Calculated properties

According to r²SCAN, LaPd2Al9 [I4_1/amd] has a mean Bader basin volume (La) of 22.9 Å³, a mean Bader basin volume (Pd) of 28.5 Å³ and a mean Bader basin volume (Al) of 14.0 Å³.
At the r²SCAN level, Ca2NiPt3Ge4 [P-4m2] shows an absorption of a small sphere in water (400 to 700 nm) of 29 μm²/μm³ and an absorption of a small sphere in water (700 to 1350 nm) of 4.7 μm²/μm³.
At the HSE level, Sr3Cu2O5 [Immm] shows a sizes of the largest moments within atomic spheres (Cu) of 0.64 μB.
At the r2SCAN + SOC level, BaSrHfZrO6 [P21] shows a valence spin splitting of 0.00 meV, a conduction spin splitting of 0.00 meV and a conduction spin splitting coefficient α of 0.08 eV Å.
At the r²SCAN level, YAgGa [C2/m] shows a colour CIELAB (L*) of 75, a colour CIELAB (a*) of 1, a colour CIELAB (b*) of 8 and a colour CIELAB (C*) of 8.
At the r²SCAN level, Y2Ru2Ir3B4 [Fmmm] shows an elastic constant (C44) of 95.8 GPa, an elastic constant (C55) of 113 GPa and an elastic constant (C66) of 101 GPa.
At the r²SCAN level, LaMg2PtGe [I4mm] shows a volume of 21.8 Å³ per atom.
At the r²SCAN level, CrPt2Cu [I4/mmm] shows a sizes of spin moments (with spin-orbit coupling, Cr) of 2.96 μB.
At the r²SCAN level, RaPu(PO4)2 [C2/c] shows an electron density of states mass of 16 m_e, an effective density of conduction states at 300 K of 1.6e+21 per cm³, a distance to the next conduction band of its spin of 0.00 eV, a distance to the conduction bottom of the other spin of 0.95 eV, a hole mass of 24 m_e and a hole density of states mass of 11 m_e.
According to r²SCAN, Pb6AmF15 [R3m] has a sizes of spin moments (with spin-orbit coupling, Am) of 5.34 μB and a net spin moment (with spin-orbit coupling) of 5.83 μB per formula unit.
According to r²SCAN, Ca2RhP [Amm2] has a colour CIELAB (L*) of 73, a colour CIELAB (a*) of -2, a colour CIELAB (b*) of 4 and a colour CIELAB (C*) of 4.
At the r2SCAN+rVV10 level, CsCuThSe3 [Cmcm] shows an electron mass (along a) of 0.52 m_e, an electron mass (along b) of 1.6 m_e and an electron mass (along c) of 1.7 m_e.